Calculations on orthorhombic TaMo2(100) surface in Fmmm (9.5 Å film) with EAM (force field) yield a surface formation energy of 2.47 J/m^2.

Calculations on BiSbSeTe2 in R3m with PBE+D3(BJ) yield a formation energy per atom of -0.22 eV per atom.